{"formula": "rhombohedral Cu5Ga2Al3O10", "sg": "R-3m", "xc": "DFT-HSE06", "computed band gap [eV]": 2.92}
{"formula": "monoclinic Sn3Ge5Si2O20", "sg": "P2", "xc": "DFT-HSE06", "computed band gap [eV]": 3.72}
{"formula": "monoclinic Cd(IO3)2", "sg": "P21/c", "xc": "r²SCAN+rVV10", "computed band gap [eV]": 3.84}
{"formula": "tetragonal Cs2Mg3W4O16", "sg": "I-42d", "xc": "r²SCAN+U", "computed band gap [eV]": 5.64}
{"formula": "monoclinic Ba3Be4Si4B4O21", "sg": "P21", "xc": "G0W0 with spin-orbit coupling", "computed band gap [eV]": 9.26}
{"formula": "triclinic Cu9Be4AuSi4B2S20", "sg": "P1", "xc": "DFT-HSE06", "computed band gap [eV]": 2.93}
{"formula": "HfZr5N8", "sg": "P21/m", "xc": "DFT-r2SCAN", "computed band gap [eV]": 1.38}
{"formula": "rhombohedral Sc6IrO12", "sg": "R-3", "xc": "DFT-HSE06", "computed band gap [eV]": 2.11}
{"formula": "Na4SnO4", "sg": "P-1", "xc": "GW (G0W0@r²SCAN)", "computed band gap [eV]": 4.91}
{"formula": "SrHgO2", "sg": "R-3m", "xc": "an optimally tuned hybrid with spin-orbit coupling", "computed band gap [eV]": 4.81}
{"formula": "trigonal TiV2Cl6", "sg": "P-31m", "xc": "r²SCAN+U+rVV10", "computed band gap [eV]": 2.17}
{"formula": "h-BaTiO3", "xc": "r²SCANh", "computed band gap [eV]": 3.09, "observed": "BaTiO3 (P4mm): band gap = 3.3 eV"}